Calculated properties

With transition-state theory on r²SCAN+rVV10, we obtain for the reaction [C5H7O2]* + MoO2Cl2 → Cl* + [C5H7O2]MoO2Cl* at a full inhibitor layer of acetylacetone (enol) (bound by Hacac + OH* → C5H7O2* + H2O; 0.7 per nm²) on methylated amorphous SiO2 (a model of SiOCH), with 2.8 Si-CH3 and 1.4 OH per nm² (1.45 nm² cell, gas at 10 Pa) (remark: not checked against measurements; from a constrained structure, not a true saddle; one patch of a glass that a learned potential made; the product can fall back, so it assumes a further step that takes 1 s; the slab may have a lower form; with estimated vibrations) a lg(r_net / s⁻¹) per site, competing pathways excluded, T = 250 °C of -23.1, a lg(r_net / s⁻¹) per site, competing pathways excluded, T = 400 °C of -20.9 and a lg(r_net / s⁻¹) per site, competing pathways excluded, T = 550 °C of -19.5. With transition-state theory on ωB97M-V//r²SCAN+rVV10, we obtain for the reaction O-H* + HfI4 → O-HfI3* + HI on amorphous HfO2 with 6.7 OH per 100 Å² of surface (1.19 nm² cell, gas at 10 Pa) (remark: r2SCAN+rVV10 missed its lab check on sticking probabilities; one patch of a glass that a learned potential made; with estimated vibrations) a lg(r_net / s⁻¹) per site, competing pathways excluded, T = 150 °C of 2.3, a lg(r_net / s⁻¹) per site, competing pathways excluded, T = 250 °C of 3.8, a lg(r_net / s⁻¹) per site, competing pathways excluded, T = 350 °C of 3.9 and a lg(r_net / s⁻¹) per site, competing pathways excluded, T = 450 °C of 3.9. With transition-state theory on rev-vdW-DF2//r²SCAN+rVV10, we obtain for the reaction O-H* + Hf(NMe2)4 → O-Hf(NMe2)3* + HNMe2 (Hf(NMe2)4 = tetrakis(dimethylamido)hafnium) at a full inhibitor layer of bis(dimethylamino)dimethylsilane (bound by SiMe2(NMe2)2 + H* → SiC4H12N* + C2H7N; 2.0 per nm²) on (0001) surface of β-Si3N4 with 6.0 OH and 6.0 NH groups per square nanometre (1.50 nm² cell, gas at 10 Pa) (remark: not checked against measurements; a higher saddle may lie on the way; from a constrained structure, not a true saddle; the separated products may be too high; the slab has a lower form; with estimated vibrations) a lg(r_net / s⁻¹) per site, competing pathways excluded, T = 150 °C of -26.7, a lg(r_net / s⁻¹) per site, competing pathways excluded, T = 250 °C of -22.1 and a lg(r_net / s⁻¹) per site, competing pathways excluded, T = 350 °C of -19.0. Calculations on the reaction Ru(EtCp)2 → C14H17Ru* + H* (by C-H scission, on the surface's metal atoms; Ru(EtCp)2 = bis(ethylcyclopentadienyl)ruthenium) at a full inhibitor layer of butanethiol (bound by BuSH → C4H9S* + ½ H2; 5.6 per nm²), less one molecule per cell, on clean (100) surface of TiN (1.78 nm² cell, gas at 10 Pa) with transition-state theory on r²SCAN+rVV10 (remark: not checked against measurements; from a constrained structure, not a true saddle; the final products' energy is unknown; the inhibitors move aside, over an unknown barrier; the reference layer relaxed to a lower form; with estimated vibrations) yield a lg(r_net / s⁻¹) per site, competing pathways excluded, T = 150 °C of -27.1, a lg(r_net / s⁻¹) per site, competing pathways excluded, T = 250 °C of -22.1 and a lg(r_net / s⁻¹) per site, competing pathways excluded, T = 350 °C of -18.7. Calculations on the reaction O-H* + MoO2Cl2 → O-MoO2Cl* + HCl at a full inhibitor layer of chlorotrimethylsilane (bound by SiMe3Cl + H* → SiC3H9* + HCl; 2.7 per nm²), less one molecule per cell, on amorphous Al2O3 with 7.2 OH per 100 Å² of surface (1.11 nm² cell, gas at 10 Pa) with transition-state theory on r²SCAN+rVV10 (remark: not checked against measurements; one patch of a glass that a learned potential made; the slab has a lower form; with estimated vibrations) yield a lg(r_net / s⁻¹) per site, competing pathways excluded, T = 250 °C of 0.3, a lg(r_net / s⁻¹) per site, competing pathways excluded, T = 400 °C of 0.1 and a lg(r_net / s⁻¹) per site, competing pathways excluded, T = 550 °C of -0.1. With transition-state theory on r²SCAN+rVV10, we obtain for the reaction Mo(PhEt)2 → C16H19Mo* + H* (by C-H scission; Mo(PhEt)2 = bis(ethylbenzene)molybdenum) at a full inhibitor layer of butanal (bound by butanal → C4H7O* + ½ H2; 5.9 per nm²) on bare Mo(110) slab (1.54 nm² cell, gas at 10 Pa) (remark: not checked against measurements; an unconfirmed saddle; assumes that the H is carried off; with estimated vibrations) a lg(r_net / s⁻¹) per site, competing pathways excluded, T = 150 °C of -26.9, a lg(r_net / s⁻¹) per site, competing pathways excluded, T = 250 °C of -22.2 and a lg(r_net / s⁻¹) per site, competing pathways excluded, T = 350 °C of -18.9. With transition-state theory on rev-vdW-DF2//r²SCAN+rVV10, we obtain for the reaction HfCp(NMe2)3 → C11H22HfN3* + H* (by C-H scission; HfCp(NMe2)3 = (cyclopentadienyl)tris(dimethylamido)hafnium) at a full inhibitor layer of benzenethiol (bound by PhSH → C6H5* + S* + ½ H2; 1.9 per nm²), less one molecule per cell, on bare Ru(0001) slab (1.57 nm² cell, gas at 10 Pa) (remark: not checked against measurements; assumes that the H is carried off; with estimated vibrations) a lg(r_net / s⁻¹) per site, competing pathways excluded, T = 150 °C of 3.8, a lg(r_net / s⁻¹) per site, competing pathways excluded, T = 250 °C of 4.0 and a lg(r_net / s⁻¹) per site, competing pathways excluded, T = 350 °C of 2.8. Calculations on the reaction MoOCl4 → MoOCl3* + Cl* at a full inhibitor layer of acetic acid (bound by AcOH → C2H3O2* + ½ H2; 7.4 per nm²) on bare W(110) slab (1.48 nm² cell, gas at 10 Pa) with transition-state theory on rev-vdW-DF2//r²SCAN+rVV10 (remark: not checked against measurements; each molecule is taken to wait as the bound ion; from a constrained structure, not a true saddle; the adsorbed precursor is ionized, so this holds only at about one per cell; the inhibitors move aside, over an unknown barrier; the product can fall back, so it assumes a further step that takes 1 s; the top may be a constrained point on the way into the layer; with estimated vibrations) yield a lg(r_net / s⁻¹) per site, competing pathways excluded, T = 250 °C of -15.1, a lg(r_net / s⁻¹) per site, competing pathways excluded, T = 400 °C of -10.3 and a lg(r_net / s⁻¹) per site, competing pathways excluded, T = 550 °C of -10.5.